Computed values

Compound  System  Functional  out-of-plane strain ε⊥ for the (11-20) orientation [%]
rhombohedral barium titanate  (11-20) in-plane biaxial strain of -0.8%  r²SCAN  0.354